DFT results

## Cu2 Ir3 La1 [#191]
r2SCAN results
ρ_0λ along c: 12.78 10⁻¹⁶ Ω m²

## HfVGe [P4/nmm]
r2SCAN results
ρ_0λ along c: 32.34 10⁻¹⁶ Ω m²

## CaAg2Ga3 [P6/mmm], on the lattice of CaPd2Ga3
r2SCAN results
ρ_0λ along c: 13.70 10⁻¹⁶ Ω m²

## Y3Au2Ag [P4/mmm]
PBEsol results
ρ_0λ along c: 13.51 10⁻¹⁶ Ω m²

## YScSn [P4/nmm]
r2SCAN results
ρ_0λ along c: 33.59 10⁻¹⁶ Ω m²

## Cu1 La1 Sn3 [#107]
r2SCAN results
ρ_0λ along c: 42.96 10⁻¹⁶ Ω m²

## Au2In3Sn [R3m]
r2SCAN results
ρ_0λ along c: 12.54 10⁻¹⁶ Ω m²

## C2 N1 Nb1 Ti2 [#156], keeping the HfTi2C2N lattice
r2SCAN results
ρ_0λ along c: 18.31 10⁻¹⁶ Ω m²

## Sc4ZrRh [P4/mmm]
r2SCAN results
remark: doubtful
ρ_0λ along c: 28.59 10⁻¹⁶ Ω m²

## Ge1 Ni3 Si2 [#99], keeping the PtNi3Si2 lattice
r2SCAN results
ρ_0λ along c: 8.581 10⁻¹⁶ Ω m²

## Ni1 Si1 Ti1 [#129]
r2SCAN results
ρ_0λ along c: 20.91 10⁻¹⁶ Ω m²

## VWGe2Si2 [P4mm]
r2SCAN results
ρ_0λ along c: 43.70 10⁻¹⁶ Ω m²